[BEEF-vdW on rescaled rev-vdW-DF2 geometries] interstitial B in the Cu(100) subsurface, areal boron concentration 1.7 nm⁻², lowest-energy configuration with the atom 2.15–4.3 Å below the surface (remark: the same calculation in rev-vdW-DF2 missed its lab check on pure metals): absorption energy (B taken from gaseous BH3 minus 3/2 H2, negative if exothermic) = 0.66 eV, energy relative to B on the surface = 0.42 eV
[rev-vdW-DF2] decomposition step of surface-bound cyclic CH2CH2CH2CHCH to cyclic CH2CH2CHCHCH plus adsorbed H on Hf/N-terminated HfN(100): C-H distance in the transition state (breaking bond) = 1.70 Å, magnitude of the transition state's imaginary frequency (rigid slab) = 750 cm-1, net Bader charge on the adsorbate in the transition state = -1.15 e, zero-point correction to the forward barrier = -0.14 eV
[HSE06-D3(BJ)//r2SCAN+rVV10] clean AlSb(110), reaction SiH4(g) → SiH3* + H* (dissociative adsorption; SiH3 goes to the Sb atom and H to the Al atom) at two bonded surface atoms (bare Al and bare Sb), 1.61 nm² cell (remark: not checked against measurements): adsorption energy before reaction (negative if bound) = -0.52 eV, reaction energy (from the separated reactants to the product) = -0.78 eV
[rev-vdW-DF2] the reaction cyclo[CH(SiI3)CHCHCHCH]* → (Cp)* + SiI3* on Si-terminated C49-TiSi2(021) (axes a < c < b) (remark: not checked against measurements; the surface itself rearranges; an adsorbate has partly split): reaction energy (each species adsorbed separately) = -0.74 eV
[r2SCAN] a-In–Ga–Zn–O with cation ratio In:Ga:Zn = 2:1:3, Zn atom (bonded to 3 O; 3.63 Å from the defect) at interstitial H (charge +1; as a hydroxyl; nearest metals Ga at 2.4 Å, In at 2.5 Å, Zn at 2.6 Å, Zn at 2.7 Å and In at 3.2 Å) (remark: not checked against measurements; a learned potential made the glass; includes a lasting rearrangement of the glass; without the cell's charged background, about 0.2 eV higher per unit of positive charge; with the core hole its sign may differ): initial-state Zn 1s binding-energy shift (relative to its element's mean in the defect-free film) = 1.00 eV, initial-state Zn 1s binding-energy shift (relative to the same atom without the defect) = 0.01 eV
[PBEsol] iridium oxide (IrO2) in P42/mnm, rutile-type structure, shear on (001) along [010], other stresses relaxed: true shear stress (at 1.4% shear strain) = 1.57 GPa, true shear stress (at 3.5% shear strain) = 3.94 GPa, true shear stress (at 7% shear strain) = 7.87 GPa, true shear stress (at 10.5% shear strain) = 11.8 GPa, true shear stress (at 14% shear strain) = 15.8 GPa, true shear stress (at 17.5% shear strain) = 19.7 GPa
[HSE06] interface between SiO2 and Si(001) in model 2, Si dangling bond (backed by three Si, a centre of the Pb family) with added F near the interface, z = 1.1 Å into Si, with z = 0 at interface 1 (remark: one site in one model; shallow levels aren't counted; a lower structure may be missing): stable charge across the gap of Si = 0.00 e
[HSE06 on r2SCAN geometries] a-In–Ga–Zn–O with cation ratio In:Ga:Zn = 1:3:6, O atom (neighbours Zn at 1.95 Å (which has 4 O), Ga at 1.96 Å (3 O), Zn at 1.98 Å (4 O), In at 2.21 Å (5 O); 3.21 Å from the defect) at an O vacancy (charge 0; the missing O was bonded to 1 Ga and 2 Zn; nearest metals Zn at 1.3 Å, Ga at 1.6 Å, Ga at 2.8 Å, Zn at 2.9 Å and Zn at 3.4 Å) (remark: such values missed their lab check; a learned potential made the glass; the sign means little, as η is near 1): quadrupole coupling C_Q of ¹⁷O = 1.88 MHz, field-gradient asymmetry η = 0.94
[r2SCAN] boron nitride (BN) in F-43m, nearest-neighbor C_B–V_B pair, Cs-symmetric defect, net charge +1: mean distance from C to 3 N neighbours (for the defect's C) = 1.492 Å, net spin moment = 3 μB
[PBEsol on rescaled r2SCAN geometries] Pd2Al3 in P-3m1, suspended 0.76 nm diameter [2-1-10]-oriented nanowire, periodic Al7Pd5 cell of 12 atoms, current parallel to the wire, at 300 K (remark: not checked against measurements; partly reconstructed from the ideal cut): ballistic conductance = 3.40 G₀, ballistic conductance per cross-sectional area = 0.586 ×10¹⁵ S/m², ratio to the bulk's ballistic conductance per area = 1.05, ratio to the bulk's conductivity (at the same constant relaxation time) = 0.623
[RPBE on r2SCAN geometries] tantalum carbide (TaC) in Fm-3m, vacancy-mediated migration of Os, Ta-site substitutional–vacancy pair, vacancy also on the Ta site (remark: the same calculation in r2SCAN missed its lab check): activation energy of diffusion at a fixed vacancy concentration = 4.21 eV
[HSE06 (partly with r2SCAN force constants) + T-matrix and Boltzmann transport] carbon (C) in Fd-3m, Na_i defect, charge state -1, free-carrier scattering neglected, defect concentration 1 × 10²⁰ cm⁻³ (remark: the same calculation in r2SCAN missed its lab check on dopants that give free carriers; from a small supercell, whose images affect the defect strongly): lattice thermal conductivity at 300 K (with only the defect's force-constant change, as if it had no mass) = 661 W/(m K)
[DD-r2SCAN] zinc-blende InP in F-43m, Nb on In's site, net spin 1 μB at charge +1 and 2 μB at charge 0 (remark: from an extrapolated curve; such barriers missed their lab check, and real ones can be far lower): classical capture barrier from the configuration-coordinate curves (hole capture at charge 0) = 0.43 eV
[r2SCAN+rVV10] CoCp(CO)2 adsorbed on bare wurtzite ZnO(10-10), 0.75 intact molecules per nm²: shortest bond from adsorbate Co to surface Zn = 2.41 Å, shortest bond from adsorbate O to surface Zn = 2.08 Å, shortest bond from adsorbate C to surface O = 1.36 Å, largest change in Co-C bond length on adsorption = 0.177 Å, largest change in C-O bond length on adsorption = 0.093 Å, largest change in C-C bond length on adsorption = 0.023 Å
[r2SCAN with half a core hole] a-In–Ga–Zn–O with cation ratio In:Ga:Zn = 1:1:2, O atom (neighbours Ga at 1.96 Å (which has 5 O), Zn at 2.00 Å (4 O), In at 2.06 Å (4 O)), defect-free, melt-quenched sample 8, broadened by 1 eV, energy scale aligned to the experimental peak of ZnO (remark: such values missed their lab check; a learned potential made the glass): onset of the O K-edge absorption (where the cross-section reaches 0.25 Mb) = 530.66 eV, centroid of the O K-edge absorption (over 528 to 548 eV) = 538.69 eV, peak energy of the O K-edge absorption (1st of 3 peaks) = 534.3 eV, peak energy of the O K-edge absorption (2nd of 3 peaks) = 539.5 eV, peak energy of the O K-edge absorption (3rd of 3 peaks) = 546.4 eV
[ωB97M-V/SMD//B3LYP-D4] wet chemical oxidation of the Ga-Sb bond in GaSb (cluster model Ga(OH)2(H2O)-SbH2) by aqueous H2O2, explicit solvation by 3 extra waters, 1 molar etchant, oxidation in more than one elementary step (remark: this method missed its lab check; B3LYP-D4 and ωB97M-V disagree, so the saddle may be misplaced; probably too high, as this functional overestimates saddles with a long O-O bond; the metal has fewer neighbors than in many solids, so may react far more easily than its film; the metal may hold too few waters; ωB97M-V's barriers on metals are below measured ones): gas-phase electronic part of the Gibbs energy barrier at 25 °C = -55.6 kJ/mol, continuum solvation part of the Gibbs energy barrier at 25 °C = 100.5 kJ/mol